optB86b-vdW run on AgCuAl₂ [R3m] (remark: doubtful) finished: mean Fermi velocity = 7.934 10⁵ m/s
LDA run on TiAu₂Al [Fm-3m], at the lattice parameters of TiAu₂In finished: mean Fermi velocity = 3.995 10⁵ m/s
PBEsol run on Zr₃Cu [P4/mmm] (remark: doubtful) finished: mean Fermi velocity = 2.640 10⁵ m/s
rSCAN run on SrZn₂In [F-43m], at the lattice parameters of SrMg₂In (remark: doubtful) finished: mean Fermi velocity = 8.437 10⁵ m/s
PBEsol run on alpha-cobalt [P6₃/mmc], +1% [1-100] uniaxial strain (remark: doubtful) finished: mean Fermi velocity = 3.458 10⁵ m/s
SOGGA run on ordered W₀.₅Mo₀.₅Pt [P4/mmm], at the lattice parameters of WMoRh₂ (remark: doubtful) finished: mean Fermi velocity = 3.753 10⁵ m/s
r²SCAN run on BaCaAuGa [R3m] (remark: doubtful) finished: mean Fermi velocity = 3.739 10⁵ m/s
HSE06 run on La2CdSi [Pmmm] (remark: doubtful) finished: mean Fermi velocity = 3.697 10⁵ m/s
HSE12 run on NbAl [Fd-3m], at the lattice parameters of WAl (remark: doubtful) finished: mean Fermi velocity = 7.005 10⁵ m/s
HSEsol run on AgSn₂ [Fm-3m], -1.6% (111) biaxial strain (remark: doubtful) finished: mean Fermi velocity = 11.74 10⁵ m/s, energy relative to the unstrained cell = -1.907 meV/atom
HSEsol run on Ca₂CuIn [P4/mmm] (remark: doubtful) finished: mean Fermi velocity = 4.791 10⁵ m/s
rVV10 run on CaCuB [P-6m2] (remark: doubtful) finished: mean Fermi velocity = 4.759 10⁵ m/s
r²SCAN run on MgIrP [P-6m2] (remark: doubtful) finished: mean Fermi velocity = 6.544 10⁵ m/s
SCAN run on La₂ScCu [P4mm] finished: mean Fermi velocity = 2.787 10⁵ m/s
HSE06 run on MoGeO₂ [C2/m], -1% (010) biaxial strain finished: mean Fermi velocity = 7.326 10⁵ m/s, mean in-plane stress, positive in tension = -3.065 GPa
rVV10 run on vulcanite copper monotelluride finished: mean Fermi velocity = 6.648 10⁵ m/s
HSE06 run on MgZr₃ [I4/mmm] (remark: doubtful) finished: mean Fermi velocity = 2.781 10⁵ m/s
LDA run on B2 iron monosilicide (remark: doubtful) finished: mean Fermi velocity = 1.751 10⁵ m/s
SCAN run on ZrZnAl₂ [P4/mmm] (remark: doubtful) finished: mean Fermi velocity = 8.480 10⁵ m/s
r2SCAN+rVV10 run on MoAg₃ [Pmmm] (remark: doubtful) finished: mean Fermi velocity = 3.735 10⁵ m/s
HSEsol run on Mn₂AlGe [I4mm] finished: mean Fermi velocity = 3.698 10⁵ m/s
PBEsol run on B11 TiAg [P4/nmm] (remark: doubtful) finished: mean Fermi velocity = 3.742 10⁵ m/s
r2SCAN+D3(BJ)-ATM run on AuSn₂In [I4/mmm], at the lattice parameters of AuAg₂In (remark: doubtful) finished: mean Fermi velocity = 14.89 10⁵ m/s
HSE06 run on Al2ScSn [P4/mmm] (remark: doubtful) finished: mean Fermi velocity = 6.449 10⁵ m/s